DFT results

Formula  Symmetry  Case  Functional  Remark  Result
gaseous Zn(EtCp)2  -  name: bis(ethylcyclopentadienyl)zinc  binary-encounter-Bethe (BEB) theory on Hartree-Fock orbitals with an ωB97M-V threshold  not checked against measurements  total electron ionization cross section at 50 eV 32.6 Å²; total electron ionization cross section at 70 eV 34.6 Å²; total electron ionization cross section at 100 eV 33.8 Å²; total electron ionization cross section at 200 eV 27.1 Å²; total electron ionization cross section at 500 eV 16.1 Å²; total electron ionization cross section at 1000 eV 9.90 Å²
Al3Nb  #139  Cu substitutional on Al (CuAl), Al site, Wyckoff position 4d, Al3Ti-type (D0_22)  r2SCAN  -  point-defect relaxation volume from a 256-site supercell calculation -2.3 Å3; shortest defect–Al distance 2.63 angstrom; Bader charge on the Cu point-defect atom -1.03 e
zinc-blende GaP  F-43m  O on P's site, in its lowest form at each charge  HSE06  not checked against measurements  (+1/0) charge transition level above the VBM at -1.5% hydrostatic volume change 1.362 eV; (+1/0) charge transition level above the VBM at +1.5% hydrostatic volume change 1.408 eV; ε(+1/0) − E_VBM for the lowest-energy orientation under [110] uniaxial stress at -1% strain 1.313 eV; ε(+1/0) − E_VBM for the lowest-energy orientation under [110] uniaxial stress at +1% strain 1.356 eV
gaseous GaC8ClH19N in the saturated vapor over solid Ga2(NEt2)2(tBu)2Cl2  -  molecular crystal, space group P-1, Z = 1 in the primitive cell  r2SCAN+rVV10//rev-vdW-DF2  the same calculation in rev-vdW-DF2 missed its lab check on differences between like compounds; melting and decomposition are ignored; a very soft mode may overstate the entropy and pressure  gas-phase mole fraction at the 1 Torr saturation temperature 0.0015
amorphous Ga-Zn mixed oxide with a molar Ga-to-Zn ratio of 5:1  -  Ga atom (bonded to 5 O; 3.71 Å from the defect) at an O vacancy (charge +2; the missing O was bonded to 2 Ga and 1 Zn; nearest metals Ga at 2.0 Å, Zn at 2.4 Å, Ga at 2.9 Å, Ga at 3.0 Å and Ga at 3.1 Å)  HSE06 on r2SCAN geometries  such values missed their lab check; a learned potential made the glass; includes a lasting rearrangement of the glass  ⁷¹Ga quadrupole coupling C_Q (eQV_zz/h) -11.0 MHz
(0001)-oriented wurtzite GaN between short-circuited (110)-oriented RhAl electrodes  -  8 cation planes in the film, lattice mismatch taken up by straining the CsCl-type RhAl, sharp-interface monodomain model  r2SCAN+rVV10  not checked against measurements  minimum principal strain of the electrode matched to the film (tensile positive) -7.4 %; maximum in-plane principal strain applied to the electrode to match the film (positive for tension) -5.5 %
pristine Cu(111)  -  C atom (in C2H6N; bonded to 3 H and N; one of 2 alike) of the adsorbed product of the step Ti(NMe2)4 → Ti(NMe2)3* + NMe2*, at a coverage of 1.14/nm²  r2SCAN+rVV10  the product may have lower forms  C–H bond length 1.10 angstrom; C–N bond length 1.46 angstrom; perpendicular height above the outermost heavy atom of the adsorbate-free substrate 2.6 angstrom
bond scission of adsorbed CH2CHCHCH2O that gives CH2CHCCH2O* and H* on ruthenium (10-15)  -  -  rev-vdW-DF2  this method missed its lab check  activation energy from the adsorbed reactant 0.60 eV
tetragonal HfO2 (P42/nmc) whose cation sites are 3.12% La and 3.12% Al and whose O sites are 1.56% vacant for charge compensation  -  stress-free, Hf30LaAlO63 SQS supercell, one configuration  HSE06 on r2SCAN+rVV10 geometries  the same calculation in r2SCAN+rVV10 missed its lab check; the tetragonal cell is distorted, and is tetragonal only on average  ΔE vs. Pca2_1 5.8 meV per formula unit
the aqueous reaction HCl + Sn(OH)3(OIn(OH)2(H2O)) → In(OH)3(H2O) + SnCl(OH)3  -  undissociated molecules at 1 mol/L in pure water, no explicit solvent  r2SCAN-D4/SMD//B3LYP-D4  checked against only a few measurements  reaction Gibbs energy ΔrG at 25 °C -53.0 kJ/mol
bare monoclinic HfO2(001)  -  ordered monolayer of the carboxylic acid C7H6O2 (R-COOH → RCOO* + H*, R = phenyl, H* on a surface anion), 3.79 molecules per nm², 2 per cell  optB88-vdW on rev-vdW-DF2 geometries  not checked against measurements; includes a rearrangement of the surface  reaction energy per molecule relative to the uncoated surface and gas-phase molecules (negative = favorable) -2.92 eV
fluorinated monoclinic ZrO2(-111), with 18.0 F per nm²  -  reaction Zr(C2H5)3* + F* → Zr vacancy + ZrF(C2H5)3(g) at a top Zr atom (originally bonded to already come out onto the surface, 6.4 Å from its site, and has 6 F), in a rebuilt form of the surface, 1.33 nm² cell  RPBE//r2SCAN+rVV10  not checked against measurements; includes a rearrangement of the surface; the surface has many rebuilt forms, and lower ones may exist; the surface is metastable, as it has a lower form  energy required for desorption of the etch product 0.13 eV